| crystal | case | functional | remark | result |
|---|---|---|---|---|
| wurtzite ZnO with Na on 4.17% of the cation sites and Y on 4.17% of the cation sites | stress-free, one quasi-random Zn44Na2Y2O48 cell | HSE06 on r2SCAN+rVV10 geometries | this method missed its lab check | theoretical band-gap energy (counting any defect levels) 2.65 eV |
| an SnS-type monolayer of SiSe | relaxed from a polar start | HSE06 on r2SCAN+rVV10 geometries | not checked against measurements; another form is lower than the polar one | theoretical band-gap energy 1.92 eV |
| Y- and H-doped o-Hf0.5Zr0.5O2 (Pca2₁), Y on 6.25% of cation sites and H on 3.12% of anion sites | stress-free, one quasi-random Hf15Zr15Y2O62H2 cell | DFT (LDA) | not checked against measurements | theoretical band-gap energy (counting any defect levels) 4.01 eV |
| tetragonal (P42/nmc) ZrO2 with Mg on 6.25% of the cation sites and W on 6.25% of the cation sites | stress-free, one quasi-random Zr28Mg2W2O64 cell | DFT (r2SCAN) | not checked against measurements; the tetragonal cell is distorted, and is tetragonal only on average | theoretical band-gap energy (counting any defect levels) 3.37 eV |
| Al,Mo-codoped polar orthorhombic Hf0.5Zr0.5O2 (Pca2₁) with 12.5% Al and 6.25% Mo on the cation sites | stress-free, one quasi-random Hf13Zr13Al4Mo2O64 cell, uniform polarization reversal with the polar and spacer layers swapping roles | HSE06 on r2SCAN+rVV10 geometries | another path to the same state is lower | theoretical band-gap energy (at the transition state) 3.28 eV |
| P42/nmc tetragonal ZrO2 containing 6.25% barium and 12.5% niobium on the metal sites | stress-free, one quasi-random Zr26Nb4Ba2O64 cell | DFT (r2SCAN) | not checked against measurements; the tetragonal cell is distorted, and is tetragonal only on average | theoretical band-gap energy (counting any defect levels) 3.44 eV |
| monoclinic P21/c Hf0.75Zr0.25O2 doped with 6.25% Ge on the cation sites | stress-free, one quasi-random Hf23Zr7Ge2O64 cell | hybrid DFT (HSE06) | not checked against measurements | theoretical band-gap energy (counting any defect levels) 5.37 eV |
| polar orthorhombic (Pca21) ZrO2 with La on 6.25% of the cation sites and compensating vacancies on 1.56% of the O sites | clamped to the polar phase's (001) plane at +3% biaxial strain, in its own lowest orientation, one quasi-random Zr30La2O63 cell | HSE06 on r2SCAN+rVV10 geometries | not checked against measurements | theoretical band-gap energy (counting any defect levels) 4.96 eV |
| antipolar orthorhombic Pbca Hf0.5Zr0.5O2 with a tin cation fraction of 6.25% | clamped to the polar phase's (001) plane at +2% biaxial strain, in its own lowest orientation, one quasi-random Hf15Zr15Sn2O64 cell | DFT (LDA) | not checked against measurements | theoretical band-gap energy (counting any defect levels) 3.66 eV |
| Nb- and N-doped o-ZrO2 (Pca2₁), Nb on 6.25% of cation sites and N on 3.12% of anion sites | stress-free, one quasi-random Zr30Nb2O62N2 cell | HSE06 on r2SCAN+rVV10 geometries | not checked against measurements | theoretical band-gap energy (counting any defect levels) 4.49 eV |
| rock-salt-structured CaO with Ca-site Mg substitution (2 in 16 f.u.) | one quasi-random cell, stress-free, space group Fmmm | HSE06 on r2SCAN+rVV10 geometries | not checked against measurements | theoretical band-gap energy 5.50 eV |
| wurtzite ZnO alloyed with Ca at 25% of the cation sites | (0001) film at -1% biaxial strain, one quasi-random Zn36Ca12O48 cell, lowest unconstrained path found for polarization reversal in 48 formula units | HSE06 on r2SCAN+rVV10 geometries | - | theoretical band-gap energy (at the transition state) 3.17 eV |
| wurtzite AlN alloyed with Be and Ge at 25% and 25% of the cation sites, respectively | stress-free, one quasi-random Al24Be12Ge12N48 cell | HSE06 on r2SCAN+rVV10 geometries | this method missed its lab check | theoretical band-gap energy (counting any defect levels) 4.09 eV |
| vacancy-compensated Er-doped Pca2₁ Hf0.5Zr0.5O2, Er on 6.25% of cation sites and vacancies on 1.56% of O sites | (111) film at -2% biaxial strain, one quasi-random Hf15Zr15Er2O63 cell, uniform polarization reversal through the tetragonal structure | HSE06 on r2SCAN+rVV10 geometries | 4f levels left out | theoretical band-gap energy (at the transition state) 5.28 eV |
| Se-for-anion substituted P42/nmc HfO2, 3.12% of the anion sites | stress-free, Hf32O62Se2 cell | hybrid DFT (HSE06) | not checked against measurements; the tetragonal cell is distorted, and is tetragonal only on average | theoretical band-gap energy (counting any defect levels) 3.99 eV |
| rock salt AlN with Li on 8.33% of the cation sites and V on 8.33% of the cation sites | stress-free, one quasi-random Al40Li4V4N48 cell | HSE06 on r2SCAN+rVV10 geometries | this method missed its lab check | theoretical band-gap energy (counting any defect levels) 1.57 eV |
| wurtzite GaN alloyed with Sr and Sn at 12.5% and 12.5% of the cation sites, respectively | stress-free, one quasi-random Ga36Sr6Sn6N48 cell | DFT (r2SCAN) | the same calculation in HSE06 missed its lab check | theoretical band-gap energy (counting any defect levels) 0.51 eV |
| P42/nmc tetragonal Hf0.5Zr0.5O2 containing 9.38% lanthanum and 9.38% phosphorus on the metal sites | stress-free, one quasi-random Hf13Zr13La3P3O64 cell | HSE06 on r2SCAN+rVV10 geometries | not checked against measurements; the tetragonal cell is distorted, and is tetragonal only on average | theoretical band-gap energy (counting any defect levels) 5.44 eV |
| PtSSe (Se-Pt-S from the bottom) on SnS2 bilayer in AbC AbC stacking | sites lettered from the bottom, anions in capitals, strained to a common lattice | optB86b-vdW | not checked against measurements | theoretical band-gap energy 0.41 eV |
| vacancy-compensated Sr-doped Pca2₁ Hf0.5Zr0.5O2, Sr on 6.25% of cation sites and vacancies on 3.12% of O sites | clamped to the polar phase's (111) plane at 0% biaxial strain, in its own lowest orientation, one quasi-random Hf15Zr15Sr2O62 cell | r2SCAN+rVV10 | not checked against measurements | theoretical band-gap energy (counting any defect levels) 4.01 eV |
| Se-doped layered hexagonal ZnO, held flat, with Se on 2.08% of anion sites | stress-free, Zn48O47Se cell | DFT (LDA) | the same calculation in HSE06 missed its lab check | theoretical band-gap energy (counting any defect levels) 0.70 eV |
| AlN, layered hexagonal, buckling suppressed by constraint, cation-site dopants Mg (8.33%) and Hf (8.33%) | clamped to the wurtzite phase's (0001) plane at +3% biaxial strain, one quasi-random Al40Mg4Hf4N48 cell | HSE06 on r2SCAN+rVV10 geometries | this method missed its lab check | theoretical band-gap energy (counting any defect levels) 3.20 eV |
| monoclinic (P21/c) ZrO2 with La on 3.12% of the cation sites and V on 3.12% of the cation sites | stress-free, one quasi-random Zr30LaVO64 cell | DFT (LDA) | not checked against measurements | theoretical band-gap energy (counting any defect levels) 1.69 eV |
| Hf0.25Zr0.75O2, tetragonal, S.G. P42/nmc, 6.25% of cation sites occupied by Ti | stress-free, one quasi-random Zr23Hf7Ti2O64 cell | r2SCAN+rVV10 | not checked against measurements | theoretical band-gap energy (counting any defect levels) 3.83 eV |